DFT results

r2SCAN gives interstitial H in amorphous In-Sn-Zn oxide (In:Sn:Zn = 1:1:1) (charge -1, with H bonded to In at 1.74 Å, Zn at 2.22 Å, and 2.39 Å from the nearest O) (remark: a learned potential made the glass; this method's wavenumbers just missed their lab check) a highest harmonic wavenumber of H of 1745 cm-1 and a Bader charge of H of -0.39 e.